Computed values

MGGAC gives Au substituting for Mg in MgLa2SiO6 (I4/m) (1 in 4) a total spin moment m_s of the cell of 1.01 μ_B and a largest local magnetic moment (spin contribution) of 0.586 μ_B.
PBEsol predicts that Ga4AlN2P3 (R3m, #160) has a V/N of 16.4 Å³/atom.
PET-OMat-S (machine-learned potential) predicts that the V_Ca[0] defect in Ca2Ag3AlSn4 (P-4m2, #115) (30-atom supercell, elemental reference states) has a formation energy E_f of 2.29 eV.
PBEsol predicts that a sheet of RhGaSe3 has an IP of 5.51 eV.
HSE06 gives the (11-20) surface of LaPtBi (P63mc) (7.1 Å film) a calculated E_g of 0.24 eV.
HSE06 gives MgRh2Al (Fm-3m) a density of states N(E) averaged over approximately E_F ± 0.4 eV of 0.235 states/eV per atom.
vdW-DF3-opt1 gives the Se_Ge defect in LiNbO3-type ZnGeO3 (R3c, #161) (sublattice concentration 1/8) a substitution energy of 4.22 eV.
HSE06 gives N substituting for O (site 2 of 2) in CaTi4O8 (R-3m) (3.12% N) (remark: doubtful: the cells may differ in a second way, such as a distortion that only some of them made, so their differences needn't come from the stated change) a density of states N(E) averaged over approximately E_F ± 0.4 eV of 0.129 states/eV per atom.